Simulation summary

crystal  symmetry  case  theory  result  experiment
Co3PdF12  P-1  -  r²SCAN+U  D$_{calc}$ 4.38 g cm⁻³; formation energy ΔE$_{cp}$ relative to the most competing phases 18 meV/atom  -
Pt$_2$ZrS$_6$  P$\bar{3}$1m  -  hybrid DFT (HSE06)  calculated minimum direct band gap 2.08 eV  -
Mo$_2$Mn$_3$Si  P6$_3$/mmc  double counting: fixed, kelvin: 600  PBEsol+DMFT at 600 K with a fixed double counting  spectral weight on magnetic ions normalised to the total at the poorer edge of the DMFT energy gap, assigned 0 if there is no gap or a broad band sets it 0.0 %  -
CaLaH$_5$  P4/mmm  -  r²SCANh  calculated energy gap 1.58 eV  -
CaBiO$_2$Br  P2$_1$/m  -  vdW-DF3-opt2  net spin moment 0.00 Bohr magnetons per atom  -
LiCrSe$_2$  P$\bar{3}$m1  -  DFT (r2SCAN)  current spin polarization along the optimal direction 0.0 %; largest altermagnetic band splitting 0.00 eV; average altermagnetic spin splitting 0.000 eV  -
CaCuBi  P6$_3$mc  -  DFT (PBE)  formation energy -0.49 eV/atom  -
Cs$_2$HfHgPo$_4$  I$\bar{4}$2m  -  r²SCAN+rVV10  average volume per atom 40.4 A^3/atom  -
Ni$_{21}$Be$_2$B$_6$  Fm$\bar{3}$m  -  DFT (r2SCAN)  D$_{calc}$ 8.05 g cm⁻³; formation energy ΔE$_{cp}$ relative to the most competing phases 33 meV/atom; cohesive energy of the solid 5.14 eV/atom; DOS at the Fermi level 0.66 per eV per atom  -
Na6FeCl8  Fm-3m  -  r²SCAN+U  average volume per atom 23.1 A^3/atom  -
NaMgN  P$\bar{4}$2$_1$m  -  DFT (r2SCAN)  average volume per atom 13.5 A^3/atom  -
PrVO4  I41/amd  -  DFT (r2SCAN)  formation energy -3.23 eV/atom  -
Rb$_2$NiS$_2$  Immm  -  hybrid DFT (HSE06)  calculated minimum direct band gap 3.07 eV  -
CsAlGe3O8  P-1  -  r²SCAN+rVV10  average volume per atom 12.9 A^3/atom  -
Mn$_2$ScO$_4$F  R$\bar{3}$m  -  r²SCAN+U  D$_{calc}$ 4.26 g cm⁻³; formation energy ΔE$_{cp}$ relative to the most competing phases 130 meV/atom  -
BaHgO$_2$  R$\bar{3}$m  start: r²SCAN  G0W0 from r²SCAN  minimum over k of E$_c$(k) − E$_v$(k) in r2SCAN-based G0W0 4.64 eV; lowest direct bandgap relative to the fundamental bandgap (one-shot GW from r2SCAN) 0.02 eV  -
Cs$_2$LiMoCl$_6$  Imm2  double counting: following, kelvin: 600  PBEsol+DMFT at 600 K  magnetic-ion contribution to the states at the poorer edge of that gap 76 %  -
CsZnAs  P4/nmm  -  r²SCAN+rVV10  calculated energy gap 0.00 eV  -
Cs$_4$Fe$_2$O$_3$Te$_2$  P$\bar{3}$m1  -  r²SCAN+rVV10  maximum local magnetic moment 3.42 μ_B; μ_0M_s 0.00 T; energy gain of the FM state over the most stable alternative spin configuration -396 meV per magnetic atom  -
CaPt$_5$Sb  R$\bar{3}$m  -  DFT (r2SCAN)  average volume per atom 18.3 A^3/atom  -
NbWOsB  Cmc2$_1$  -  DFT (r2SCAN)  average volume per atom 13.3 A^3/atom  -
Co3FeSe8  P2/m  -  r²SCAN+rVV10  D$_{calc}$ 7.06 g cm⁻³; formation energy ΔE$_{cp}$ relative to the most competing phases 7 meV/atom; cohesive energy of the solid 3.81 eV/atom; DOS at the Fermi level 0.22 per eV per atom  -
Mg2ScCr3O8  C2  -  DFT (r2SCAN)  D$_{calc}$ 4.19 g cm⁻³; formation energy ΔE$_{cp}$ relative to the most competing phases 19 meV/atom; cohesive energy of the solid 5.76 eV/atom  -
ZnAl$_3$TiN$_5$  P6$_3$mc  -  DFT (r2SCAN)  average volume per atom 10.5 A^3/atom  -
Pb$_2$FeWO$_6$  Fm$\bar{3}$m  -  DFT (r2SCAN)  maximum local magnetic moment 3.67 μ_B; μ_0M_s 0.37 T; absolute value of the spin polarization at E$_F$ 100 %; energy gain of the FM state over the most stable alternative spin configuration 79 meV per magnetic atom  -
TlCdF3  I4/mcm  -  r²SCAN+rVV10  average volume per atom 16.6 A^3/atom  -
La$_3$Au$_3$Sb$_4$  I$\bar{4}$3d  -  DFT (r2SCAN)  formation energy -1.09 eV/atom  -
LiAgMnTe2  Fdd2  -  r²SCANh  calculated energy gap 2.50 eV  -
ordered W$_{0.5}$Mo$_{0.5}$O$_3$  Pmc2$_1$  compare: mixture  PBEsol against the same mixture  PBEsol energy relative to the mixture of competing phases 64 meV/atom  -
Li$_6$BeON$_2$  R$\bar{3}$m  -  hybrid DFT (HSE06)  calculated energy gap 3.40 eV  -
Rb2TeI6  I4/m  -  r²SCAN+rVV10  net spin moment 0.00 Bohr magnetons per atom  -
brucite-type ferrous hydroxide  -  -  r²SCAN+rVV10  D$_{calc}$ 3.69 g cm⁻³; formation energy ΔE$_{cp}$ relative to the most competing phases 85 meV/atom; cohesive energy of the solid 4.20 eV/atom  density 3.4 g/cm³ (C6 type), cohesive energy 1918.9 kJ/mol (standard enthalpy of atomisation at 298 K)